First-principles data

Task: estimate the r2SCAN+rVV10 result for K3TlBr4 (space group Pm-3m).
Answer: Tl s character of the valence band edge 36 %